Compound; Symmetry; Case; Functional; Result
V5Al4; I4/mmm; +0.5% biaxial strain in the (110) plane; DFT-r2SCAN; "DOS within ~0.2 eV of EF 0.527 states/eV per atom; strain-induced change in total energy 0.502 meV atom⁻¹; ⟨σ∥⟩ (tension positive) 1.311 GPa"
Cd6SeTe5; No. 156; -; MACE-MPA-0 (machine-learned potential); volume per atom 36 A^3/atom